DFT results

r2SCAN+rVV10 run on adsorbate-free ZrN(100), etch step *NH2 + *NH → *N + NH3(g) (NH3 forming from NH2 and a neighbouring NH; once the site has reacted with 3 HBr), 1.36 nm² cell (remark: its electronic state is in doubt) finished: N-H distance at the transition state (a bond that the reaction forms) = 1.32 Å, N-H distance at the transition state (a bond that the reaction breaks) = 1.28 Å, N-Zr distance at the transition state (a bond that the reaction breaks, shorter of two) = 2.28 Å, N-Zr distance at the transition state (a bond that the reaction breaks, longer of two) = 2.83 Å, lower bound on the transition state's imaginary frequency = 1320 cm-1